Simulation summary

## V₄WIr₅ intermetallic (P4/mmm, tetragonal)
TM results
density of states N(E) averaged over approximately E_F ± 0.2 eV: 0.968 states/eV per atom

## Zr₂CuGa₃ intermetallic (R3̄m, rhombohedral)
mBEEF results
density of states N(E) averaged over approximately E_F ± 0.2 eV: 0.534 states/eV per atom

## PbZrP₂O₈ (C2/m, monoclinic)
HSE06 results
density: 4.701 g/cm3
average nearest-neighbor distance: 1.655 Å
a-axis lattice constant: 8.479 Å
b: 5.344 Å
unit-cell edge length c: 7.615 Å
conventional unit cell angle β: 90.89 deg

## Mg₃Dy intermetallic (Fm3̄m, cubic)
LDA results
remark: not the ground state; doubtful: the run may have ended in a false, metastable or unconverged electronic or spin state
density of states N(E) averaged over approximately E_F ± 0.2 eV: 4.681 states/eV per atom
mean magnitude of the group velocity on the Fermi surface: 0.613 10⁵ m/s
spin polarization ratio near the Fermi energy: -92.13 %

## rubidium gold fluoride RbAuF₆ (R3̄m, rhombohedral)
HSE06 results
average volume per atom: 17.4 Å^3/atom

## Cu3Au-type Ni₃In, shear strain of +3.6% between the [110] and [001] directions
HISS results
density of states N(E) averaged over approximately E_F ± 0.2 eV: 0.201 states/eV per atom
spin polarization ratio near the Fermi energy: 14.43 %
largest single-site spin moment (m_max): 0.858 Bohr magnetons

## Zr2TiCo3Cu6 (Fmmm)
GAM results
theoretical VBM–CBM gap: 0.00 eV

## Ni₅Li₂Sn intermetallic (I4/mmm, tetragonal)
SevenNet-0 (machine-learned potential) results
remark: doubtful: it relaxed to a cell whose proportions differ from the given one's by over 8%
G_VRH: 42.12 GPa
Hill Young's modulus E_H: 114.7 GPa
elastic constant C11: 244.0 GPa
elastic constant C12: 81.97 GPa
elastic constant C13: 135.2 GPa
elastic constant C33: 130.1 GPa

## Zn₃SiS₂F₆ (P3̄m1, trigonal)
SCAN+rVV10 results
average volume per atom: 15.4 Å^3/atom

## CdZn₄SSe₄ (I4̄m2, tetragonal)
GW (G₀W₀@HSE06) results
theoretical direct gap E_g,dir: 2.620 eV

## Ca₄P₂BrI (R3̄m, rhombohedral)
PBEsol results
average volume per atom: 27.4 Å^3/atom

## VTa₂SiC₄ (R3m, rhombohedral), constrained to the ZrTa₂SiC₄ lattice
r2SCAN results
density of states N(E) averaged over approximately E_F ± 0.2 eV: 0.425 states/eV per atom

## Ti₄Pd₂Si₃Ge (Amm2, orthorhombic)
PBEsol+DMFT results
largest paramagnetic-state d-shell local moment at long times: 0.151 Bohr magnetons
largest instantaneous d-shell magnetic moment: 1.650 Bohr magnetons
quasiparticle mass enhancement factor m*/m_b: 1.194

## CrRePt₆ intermetallic (P4/mmm, tetragonal)
LDA results
density of states N(E) averaged over approximately E_F ± 0.2 eV: 1.028 states/eV per atom
spin polarization ratio near the Fermi energy: 23.63 %
largest single-site spin moment (m_max): 2.908 Bohr magnetons

## Ni₂InSn₂ intermetallic (P3m1, trigonal)
r2SCAN results
ΔE_f: -0.08 eV per atom

## chromium zinc oxide CrZnO₂ (R3̄m, rhombohedral)
PBEsol results
average volume per atom: 11.2 Å^3/atom